DFT results

hafnium(IV) sulfide, S-site Sb (Sb<sub>S</sub>) in a sheet, dopant: Sb, 12.5%; HSE06 (remark: doubtful); E<sub>vac</sub> − E<sub>F</sub>: 5.5 eV